Calculated properties

Task: estimate the transition-state theory on RPBE with PBEsol's prefactor result for a lone Ir ad-atom on Ru(10-10) (remark: the same calculation in r2SCAN+rVV10 missed its lab check on barriers; the slab's magnetism may be an artefact).
Answer: rate per path of hopping in the easiest direction (25 °C) 4300 s⁻¹, rate per path of hopping in the easiest direction (100 °C) 320000 s⁻¹, rate per path of hopping in the easiest direction (250 °C) 4.3e+07 s⁻¹ and rate per path of hopping in the easiest direction (400 °C) 6.5e+08 s⁻¹

Q: What does transition-state theory on RPBE with r2SCAN+rVV10's prefactor give for a single Ru adatom on Cu(111) with Pt in a quarter of its top layer (remark: not checked against measurements; the added element's arrangement is assumed)?
A: The rate per path of hopping in the easiest direction (25 °C) is 2.4e+08 s⁻¹, the rate per path of hopping in the easiest direction (100 °C) is 1.5e+09 s⁻¹, the rate per path of hopping in the easiest direction (250 °C) is 1.2e+10 s⁻¹ and the rate per path of hopping in the easiest direction (400 °C) is 3.7e+10 s⁻¹.

Q: What does transition-state theory on r2SCAN+rVV10 give for a single Cu adatom on one layer of pseudomorphic Cu on W(110) (remark: not checked against measurements; the added element's arrangement is assumed)?
A: The rate per path of hopping in the easiest direction (25 °C) is 1.7e+07 s⁻¹, the rate per path of hopping in the easiest direction (100 °C) is 1.8e+08 s⁻¹, the rate per path of hopping in the easiest direction (250 °C) is 2.7e+09 s⁻¹ and the rate per path of hopping in the easiest direction (400 °C) is 1.2e+10 s⁻¹.